Computed values

the reaction RuO(EtCp)* → Ru(EtCp)* + O* on Ru(0001) was studied in optB88-vdW//rev-vdW-DF2 (remark: this method puts whole depositions too far uphill), where its reaction energy relative to isolated adsorbed species, without coadsorbate interactions equals -0.61 eV. Within optB88-vdW//r2SCAN+rVV10, the reaction ZnEt2 → C4H9Zn* + H* (by C-H scission; ZnEt2 = diethylzinc) at a full inhibitor layer of (dimethylamino)trimethylsilane (bound by SiMe3(NMe2) → SiC5H14N* + ½ H2; 2.0 per nm²) on clean Mo(110) (1.54 nm² cell) (remark: not checked against measurements; other bonds change too; the inhibitors move aside, over an unknown barrier) is found to have a reaction energy with the products still adsorbed, referenced to the separated reactants of -2.34 eV.